First-principles data

- cubic BAs (F-43m), N-on-As substitution, 1 × 10²⁰ neutral defects per cubic centimeter: PBEsol (partly with r2SCAN force constants) + T-matrix and Boltzmann transport (remark: the same calculation in r2SCAN missed its lab check) mean phonon-defect scattering rate (1.5 THz) 0.16 ns⁻¹, mean phonon-defect scattering rate (2 THz) 0.47 ns⁻¹, mean phonon-defect scattering rate (3 THz) 2.2 ns⁻¹, mean phonon-defect scattering rate (4 THz) 11 ns⁻¹, mean phonon-defect scattering rate (6 THz) 60 ns⁻¹, mean phonon-defect scattering rate (8 THz) 66 ns⁻¹
- 3C-SiC, K-on-C substitution, charge state +3, free-carrier scattering neglected, defect concentration 1 × 10²⁰ cm⁻³: PBEsol (partly with r2SCAN force constants) + T-matrix and Boltzmann transport (remark: the same calculation in r2SCAN missed its lab check on dopants that give free carriers; the defect's scattering is probably a little low; from a small supercell, whose images affect the defect strongly) mean phonon-defect scattering rate (2 THz) 1.6 ns⁻¹, mean phonon-defect scattering rate (3 THz) 630 ns⁻¹, mean phonon-defect scattering rate (4 THz) 25 ns⁻¹, mean phonon-defect scattering rate (6 THz) 47 ns⁻¹, mean phonon-defect scattering rate (8 THz) 150 ns⁻¹, mean phonon-defect scattering rate (12 THz) 140 ns⁻¹
- diamond (C), substitutional vanadium impurity, defect charge +1, V in a relaxed off-site position, scattering by free carriers excluded, 1e20 defects per cm³: r2SCAN + T-matrix and Boltzmann transport (remark: this method missed its lab check on dopants that give free carriers) mean phonon-defect scattering rate (4 THz) 0.89 ns⁻¹, mean phonon-defect scattering rate (6 THz) 7.3 ns⁻¹, mean phonon-defect scattering rate (8 THz) 100 ns⁻¹, mean phonon-defect scattering rate (12 THz) 190 ns⁻¹, mean phonon-defect scattering rate (16 THz) 140 ns⁻¹, mean phonon-defect scattering rate (24 THz) 140 ns⁻¹
- monoclinic Ga<sub>2</sub>O<sub>3</sub>, N-on-O substitution, threefold-coordinated O site with two tetrahedral Ga neighbors, neutral charge state, 1 unpaired electron, defect concentration 1 × 10²⁰ cm⁻³: PBEsol (partly with r2SCAN force constants) + T-matrix and Boltzmann transport (remark: the same calculation in r2SCAN missed its lab check; leaves out scattering by the defect's spin or reorientation) mean phonon-defect scattering rate (1.5 THz) 0.17 ns⁻¹, mean phonon-defect scattering rate (2 THz) 0.70 ns⁻¹, mean phonon-defect scattering rate (3 THz) 2.2 ns⁻¹, mean phonon-defect scattering rate (4 THz) 14 ns⁻¹, mean phonon-defect scattering rate (6 THz) 34 ns⁻¹